Computed values

crystal	case	method	remark	result
normal-density amorphous SiO2 generated by bond switching	reaction Si-O + HF → Si-F + H-O of one molecule with one Si-O bond, at one 1.64 Å bond picked for a low product, with the attacked Si bonded to 4 O, and the leaving O to 2 Si at an angle of 143° to the bond	PBE0-D3(BJ) on r2SCAN+rVV10 geometries	barely checked against measurements; the glass is a bond-switching model; probably about 0.2 eV too low, to judge by coupled cluster on molecules	energy of the transition state with respect to the separated reactants (free molecule and glass) 0.71 eV; activation energy relative to the molecule's lowest-energy state next to the bond 1.03 eV
NH2/NH-terminated amorphous Si3N4 (4.3 NH2/nm², 4.3 NH/nm²)	reaction N-H* + Hf(NMe2)4 → N-Hf(NMe2)3* + HNMe2 (Hf(NMe2)4 = tetrakis(dimethylamido)hafnium) at a full inhibitor layer of butyltrihydroxysilane (bound by Si(nBu)(OH)3 + NH2* → SiC4H11O3* + NH3; 3.4 per nm²), 1.16 nm² cell	rev-vdW-DF2//r2SCAN+rVV10	not checked against measurements; from a constrained structure, not a true saddle; its edge-sharing tetrahedra may be unusually reactive; one patch of a glass that a learned potential made; the slab has a lower form	TS energy relative to separated reactants 6.53 eV; activation energy from the adsorbed state 7.20 eV; inhibitor-induced shift in transition-state energy (inhibited minus uninhibited surface, each at its best site) 7.16 eV
amorphous HfO2 with 6.7 OH/nm²	reaction [C5H7O2]* + Ru(tmm)(CO)3 → [C5H7O2]Ru(tmm)(CO)2* + CO (Ru(tmm)(CO)3 = tricarbonyl(trimethylenemethane)ruthenium) at a full inhibitor layer of acetylacetone (enol) (bound by Hacac + OH* → C5H7O2* + H2O; 3.3 per nm²), less one molecule per cell,, 1.19 nm² cell	optB88-vdW//r2SCAN+rVV10	not checked against measurements; an unconfirmed saddle; one patch of a glass that a learned potential made	TS energy relative to separated reactants 1.41 eV; activation energy from the adsorbed state 2.07 eV
amorphous Al2O3 surface with 7.2 F atoms per nm²	reaction F* + HfCl4 → Cl* + HfFCl3, 1.11 nm² cell	HSE06-D3(BJ)//r2SCAN+rVV10	r2SCAN+rVV10 missed its lab check on barriers; a higher saddle may lie on the way; a lower path may exist; one patch of a glass that a learned potential made; other bonds change too; the saddle may be that of another motion; the slab has a lower form	TS energy relative to separated reactants -0.82 eV
bare (0001) face of ruthenium	reaction [C6H13S]* + Hf(NMe2)4 → NMe2* + [C6H13S]Hf(NMe2)3 (Hf(NMe2)4 = tetrakis(dimethylamido)hafnium) at a full inhibitor layer of hexanethiol (bound by HexSH → C6H13S* + ½ H2; 5.7 per nm²), 1.57 nm² cell	optB88-vdW//r2SCAN+rVV10	not checked against measurements; from a constrained structure, not a true saddle	TS energy relative to separated reactants 7.09 eV; activation energy from the adsorbed state 7.76 eV
amorphous hydrogenated silicon carbonitride (a-SiCN:H) containing 39 at.% hydrogen (Si36N22C28H54 model)	reaction Si-N + H2S → Si-SH + H-N of one molecule with one Si-N bond, at one 1.81 Å bond picked as typical, with the attacked Si bonded to 1 H, 1 N and 2 C, and the leaving N to 3 Si at angles of 109° and 123° to the bond	r2SCAN+rVV10	barely checked against measurements; the glass is a bond-switching model; probably about 0.2 eV too low, to judge by coupled cluster on molecules; includes a lasting rearrangement of the glass	energy of the transition state with respect to the separated reactants (free molecule and glass) 1.21 eV
pristine (100) surface of TiN	reaction MoO2Cl2 → MoO2Cl2* (between the inhibitors) at a full inhibitor layer of acetylacetone (enol) (bound by Hacac → C5H7O2* + ½ H2; 3.4 per nm²), less one molecule per cell,, 1.78 nm² cell	optB88-vdW//r2SCAN+rVV10	not checked against measurements; the top may be a constrained point on the way into the layer	TS energy relative to separated reactants -0.91 eV
bare Cu(111)	reaction HfCp(NMe2)3 → Hf(C5H5)(NMe2)2* + NMe2* (HfCp(NMe2)3 = (cyclopentadienyl)tris(dimethylamido)hafnium) at a full inhibitor layer of methanesulfonic acid (bound by MeSO3H → CH3SO3* + ½ H2; 5.4 per nm²), less one molecule per cell,, 1.48 nm² cell	rev-vdW-DF2//r2SCAN+rVV10	not checked against measurements; an unconfirmed saddle; the inhibitors move aside, over an unknown barrier; the reference layer relaxed to a lower form	TS energy relative to separated reactants 1.14 eV; activation energy from the adsorbed state 1.86 eV; inhibitor-induced shift in transition-state energy (inhibited minus uninhibited surface, each at its best site) 1.33 eV